First-principles data

non-crystalline InGaZnO4, In atom (with a share of the trapped electrons; neighbours O at 2.20, 2.25, 2.26 and 2.35 Å; nearest metal Zn at 2.76 Å; 1.75 Å from the defect) at an O vacancy (charge 0; the missing O was bonded to 1 In, 1 Ga and 1 Zn; nearest metals In at 1.8 Å, Zn at 1.9 Å, Ga at 2.3 Å, In at 2.9 Å and In at 3.5 Å)
functional: HSE06 on r²SCAN geometries
remark: such values missed their lab check, which had only other elements; a learned potential made the glass
nuclear quadrupole interaction constant C_Q(¹¹⁵In): -253 MHz
ηQ: 0.28